Computed values

1. strontium gallium oxide (Sr2Ga2O5) (space group Pbca): r2SCAN meta-GGA high-frequency dielectric constant 3.35, min ω_opt(Γ) 51 1/cm, frequency of the highest optical mode at the Γ point (LO–TO splitting included) 753 1/cm
2. (511) pyrite-type CdSe2 surface: r²SCAN+rVV10 specific surface energy 0.53 J/m^2